Simulation summary

Mn3N4 (P-3m1); r²SCAN+rVV10; net magnetic moment per magnetic atom with unconstrained spin directions 1.09 μB
orthorhombic FeCsO2 (Pnma, No. 62); HSE06 hybrid DFT; total magnetic moment per atom 0.00 μ_B/atom
tetragonal NiCa2N2 (I4/mmm, No. 139); r2SCAN meta-GGA; enthalpy of formation -0.85 eV/atom
orthorhombic SnCr6Ca (Pmma, No. 51); r2SCAN meta-GGA; enthalpy of formation -0.06 eV/atom
tetragonal Sn2BaAs2 (110) (P4_2mc, No. 105); r²SCAN+rVV10 (remark: may be polar); γ_surf 0.62 J/m²
monoclinic Mn3Hg2O8 (C2/m, No. 12); r²SCAN+U; modulus of rigidity 38 GPa; elastic modulus 104 GPa
cubic Be4Ge5As6Po (F-43m, No. 216); r2SCAN meta-GGA; volume 20.8 Å³ per atom
tetragonal V2OsO6 (P-42_1m, No. 113); r2SCAN meta-GGA; theoretical density 7.10 g cm⁻³; energy relative to competing phases 14 meV per atom; cohesive energy E_c 5.94 eV/atom; total DOS at the Fermi energy 0.12 per eV per atom
tetragonal Fe3B (I-4, No. 82); r2SCAN meta-GGA; bulk modulus B 190 GPa
monoclinic Zn2Ag2O5 (C2, No. 5); r2SCAN meta-GGA; calculated band-gap energy 0.00 eV
hexagonal VTi3Mg4N8 (P6_3/mmc, No. 194), j: 0.2, double counting: following, bands: pbesol, kelvin: 600; PBEsol+DMFT at 600 K with J = 0.2 eV, paramagnetic; DMFT gap in the paramagnetic phase 0.0 eV; DFT+DMFT mass enhancement factor 1.39; DMFT electronic specific heat coefficient per formula unit 12.8 mJ/(mol K²); largest screened local moment along one axis from paramagnetic DMFT 0.33 μB; largest equal-time local moment ⟨m_z²⟩^(1/2) from dynamical mean-field theory (DMFT) 1.58 μB
rhombohedral Mo2Ru3KO14 (R-3m, No. 166); r²SCAN+U; net magnetization after relaxing the spin orientations 0.00 T; net magnetic moment per magnetic atom with unconstrained spin directions 0.00 μB